Calculated properties

## CuCsClI (P4/mmm, tetragonal)
DFT-PBEsol results
density: 3.853 g/cm³
mean distance to the nearest neighbour: 2.941 Å
lattice constant a: 5.127 Å
lattice constant c: 5.883 Å
mean distance from the Cu site to its 6 nearest neighbours: 3.397 Å

## SiGe (Imm2, orthorhombic), (001) biaxial strain, ε = +2%
GFN1-xTB (tight binding) results
energy relative to the unstrained cell: 8.431 meV/atom
mean in-plane stress, positive in tension: 2.828 GPa

## NbGa₂ (P6/mmm, hexagonal)
DFT (LDA) results
lowest optical phonon at the zone centre (negative if imaginary): 83.17 cm⁻¹

## scheelite-type CaMoO₄ (I4₁/a, tetragonal)
DFT (r2SCAN) results
lattice constant a: 5.226 Å
lattice constant c: 11.38 Å
density: 4.274 g/cm³
mean distance to the nearest neighbour: 1.888 Å
shortest distance from O to its first shell of neighbours: 1.776 Å
longest distance from O to its first shell of neighbours: 1.776 Å
experimental value: a = 5.24, c = 11.46 Å (H0_4), density 4.34 g/cm³ (powellite, natural mineral, typical average)

## InAlNSb (R3m, rhombohedral)
rSCAN results
energy of formation: -0.1 eV/atom

## Na₂TaNbO₆ (P4/m, tetragonal)
DFT-PBEsol results
density: 5.804 g/cm³
mean distance to the nearest neighbour: 2.084 Å
lattice constant a: 5.484 Å
lattice constant c: 3.956 Å
mean distance from the Na site to its 4 nearest neighbours: 2.509 Å

## PtPdNi₂Ge₄ (Pm, monoclinic), -1.5% strain applied along the [010] axis
DFT-PBEsol results
density of states within about 0.2 eV of the Fermi level: 0.367 states/eV per atom
energy relative to the unstrained cell: 1.106 meV/atom
uniaxial stress, positive in tension: -1.516 GPa

## OsSb2 (Pnnm)
DFT (r2SCAN) results
longest distance from Sb to its first shell of neighbours: 3.242 Å